First-principles data

r2SCAN predicts that rutile SnO2 in P42/mnm (under biaxial strain of +1% in the (110) plane) has an energy difference ΔE with respect to the unstrained lattice of 4.020 meV/atom and a half-trace of the in-plane stress tensor (compression negative) of 5.211 GPa.
MACE-MPA-0 (machine-learned potential) gives monoclinic Pt2MoNb in Pm (under biaxial strain of +2% in the (001) plane) an energy difference ΔE with respect to the unstrained lattice of 11.90 meV/atom and a half-trace of the in-plane stress tensor (compression negative) of 5.779 GPa.
PET-MAD-S 1.6 (machine-learned potential) gives tetragonal SnSi2 in I-4m2 (under biaxial strain of -0.8% in the (110) plane) an energy difference ΔE with respect to the unstrained lattice of 1.050 meV/atom and a half-trace of the in-plane stress tensor (compression negative) of -0.855 GPa.
PBEsol gives tetragonal Ti2LaKO6 in I-42m (under uniaxial strain of +1% in the [001] direction) an energy difference ΔE with respect to the unstrained lattice of 0.866 meV/atom and a uniaxial stress σ (positive in tension) of 2.490 GPa.
MACE-MPA-0 (machine-learned potential) predicts that orthorhombic CoFe2Mn in Pmmm (under uniaxial strain of -1.5% in the [100] direction) has an energy difference ΔE with respect to the unstrained lattice of 0.944 meV/atom and a uniaxial stress σ (positive in tension) of -1.773 GPa.
PET-OMat-S (machine-learned potential) gives spinel Co3O4 (ε_biax = +2.4% in the (111) plane, all other strains zero) an energy difference ΔE with respect to the unstrained lattice of 14.93 meV/atom and a half-trace of the in-plane stress tensor (compression negative) of 9.919 GPa.
MACE-MPA-0 (machine-learned potential) gives InCu7O4 in C2/m (-3% biaxial strain in the (001) plane) an energy difference ΔE with respect to the unstrained lattice of 3.949 meV/atom and a half-trace of the in-plane stress tensor (compression negative) of -1.440 GPa.
PET-MAD-S 1.6 (machine-learned potential) predicts that rhombohedral GaIn4P3Sb2 in R3m (under biaxial strain of -1.5% in the (0001) plane) has an energy difference ΔE with respect to the unstrained lattice of 4.290 meV/atom and a half-trace of the in-plane stress tensor (compression negative) of -1.623 GPa.
PET-OMat-S (machine-learned potential) predicts that monoclinic TiSiC2 in Cm (ε_biax = +1.6% in the (001) plane, all other strains zero) has an energy difference ΔE with respect to the unstrained lattice of 7.549 meV/atom and a half-trace of the in-plane stress tensor (compression negative) of 6.168 GPa.
PET-OMat-S (machine-learned potential) gives a free-standing 2D crystal of ordered BiBr1.5I1.5 (uniaxial strain of +4.8% in the sheet plane, transverse to the shortest primitive vector, no Poisson relaxation) an energy difference ΔE with respect to the unstrained lattice of 4.756 meV/atom and a uniaxial stress (tension positive) of 0.494 N/m.
PET-MAD-S 1.6 (machine-learned potential) predicts that rhombohedral ordered Sn0.5Ge0.5 in R3m (under biaxial strain of +1% in the (0001) plane) has an energy difference ΔE with respect to the unstrained lattice of 1.728 meV/atom and a half-trace of the in-plane stress tensor (compression negative) of 0.918 GPa.
PET-OMat-S (machine-learned potential) gives In3Ga4P7 in R3m (-4.5% biaxial strain in the (0001) plane) an energy difference ΔE with respect to the unstrained lattice of 46.65 meV/atom and a half-trace of the in-plane stress tensor (compression negative) of -7.591 GPa.
GFN1-xTB (tight binding) gives In5P4Sb in R3m (+2% biaxial strain in the (11-20) plane, other dimensions held) an energy difference ΔE with respect to the unstrained lattice of 9.336 meV/atom and a half-trace of the in-plane stress tensor (compression negative) of 2.594 GPa.
PET-OMAD-S (machine-learned potential) predicts that orthorhombic Sn2Si3CGe4 in Imm2 (under biaxial strain of +2% in the (001) plane) has an energy difference ΔE with respect to the unstrained lattice of 5.761 meV/atom and a half-trace of the in-plane stress tensor (compression negative) of 2.126 GPa.
LDA gives tetragonal ordered Sn0.25Si0.75 in P-4m2 (under biaxial strain of -1.5% in the (001) plane) an energy difference ΔE with respect to the unstrained lattice of 4.603 meV/atom and a half-trace of the in-plane stress tensor (compression negative) of -2.142 GPa.
PET-MAD-S 1.6 (machine-learned potential) predicts that tetragonal ZnCu2Ni in P4/mmm (ε_biax = +2% in the (001) plane, all other strains zero) has an energy difference ΔE with respect to the unstrained lattice of 8.446 meV/atom and a half-trace of the in-plane stress tensor (compression negative) of 5.572 GPa.
PBE predicts that Sc3InO6 in R3 (-1.2% uniaxial strain along [0001]) has an energy difference ΔE with respect to the unstrained lattice of 1.107 meV/atom and a uniaxial stress σ (positive in tension) of -2.161 GPa.
GFN1-xTB (tight binding) predicts that wurtzite BeTe (under biaxial strain of -2.25% in the (0001) plane) has an energy difference ΔE with respect to the unstrained lattice of 15.07 meV/atom and a half-trace of the in-plane stress tensor (compression negative) of -5.200 GPa.
SevenNet-l3i5 (machine-learned potential) gives hexagonal AgMo2KC2 in P-6m2 (under uniaxial strain of -1.5% in the [0001] direction) an energy difference ΔE with respect to the unstrained lattice of 1.722 meV/atom and a uniaxial stress σ (positive in tension) of -2.272 GPa.
PET-OMat-S (machine-learned potential) predicts that BaSrCd4Si4 in Cm (+3% biaxial strain in the (001) plane, other dimensions held) has an energy difference ΔE with respect to the unstrained lattice of 14.80 meV/atom and a half-trace of the in-plane stress tensor (compression negative) of 3.077 GPa.
CHGNet 0.3.0 (machine-learned potential) predicts that tetragonal CoFeLi2P2 in P-4m2 (ε_biax = +1% in the (001) plane, all other strains zero) has an energy difference ΔE with respect to the unstrained lattice of 1.388 meV/atom and a half-trace of the in-plane stress tensor (compression negative) of 1.926 GPa.
MEAM (force field) gives tetragonal Ni2FeMn in I-4m2 (under uniaxial strain of -1.5% in the [100] direction) (remark: not the ground state) an energy difference ΔE with respect to the unstrained lattice of 0.840 meV/atom and a uniaxial stress σ (positive in tension) of -1.523 GPa.
PBEsol gives trigonal SiC in P3m1 (ε_biax = +1.5% in the (0001) plane, all other strains zero) an energy difference ΔE with respect to the unstrained lattice of 8.232 meV/atom and a half-trace of the in-plane stress tensor (compression negative) of 8.557 GPa.
LDA predicts that SnHf3O8 in P3m1 (+1.5% biaxial strain in the (0001) plane) has an energy difference ΔE with respect to the unstrained lattice of 3.388 meV/atom and a half-trace of the in-plane stress tensor (compression negative) of 1.344 GPa.
PET-OMat-S (machine-learned potential) gives tetragonal AgSr2O4 in I4/mmm (under uniaxial strain of +1.5% in the [100] direction) an energy difference ΔE with respect to the unstrained lattice of 1.755 meV/atom and a uniaxial stress σ (positive in tension) of 2.423 GPa.
SevenNet-0 (machine-learned potential) gives CrNbS2O10 in P4 (+3% uniaxial strain along [100], other dimensions held) (remark: doubtful: the cells may differ in a second way, such as a distortion that only some of them made, so their differences needn't come from the stated change) an energy difference ΔE with respect to the unstrained lattice of 6.718 meV/atom and a uniaxial stress σ (positive in tension) of 4.328 GPa.
PBEsol predicts that GaAlAsSb in Pmm2 (-2.25% uniaxial strain along [100], other dimensions held) has an energy difference ΔE with respect to the unstrained lattice of 4.990 meV/atom and a uniaxial stress σ (positive in tension) of -2.743 GPa.
MACE-MPA-0 (machine-learned potential) predicts that tetragonal Ni3Pt3FeMn in P-4m2 (under biaxial strain of +3% in the (001) plane) has an energy difference ΔE with respect to the unstrained lattice of 19.00 meV/atom and a half-trace of the in-plane stress tensor (compression negative) of 7.137 GPa.
CHGNet 0.3.0 (machine-learned potential) gives monoclinic Bi2Ba2O5 in P21/c (under biaxial strain of -1.2% in the (001) plane) an energy difference ΔE with respect to the unstrained lattice of 1.213 meV/atom and a half-trace of the in-plane stress tensor (compression negative) of -0.812 GPa.
MACE-MPA-0 (machine-learned potential) predicts that orthorhombic ordered Zr0.25Ti0.75O2 in C222 (under uniaxial strain of +2% in the [001] direction) has an energy difference ΔE with respect to the unstrained lattice of 2.627 meV/atom and a uniaxial stress σ (positive in tension) of 3.345 GPa.
EAM (force field) gives orthorhombic ordered W0.5Mo0.5 in Imma (under uniaxial strain of -2.4% in the [010] direction) an energy difference ΔE with respect to the unstrained lattice of 10.30 meV/atom and a uniaxial stress σ (positive in tension) of -8.588 GPa.
PBEsol predicts that monoclinic B8N7P in Pm (under uniaxial strain of +0.8% in the [010] direction) has an energy difference ΔE with respect to the unstrained lattice of 0.877 meV/atom and a uniaxial stress σ (positive in tension) of 5.717 GPa.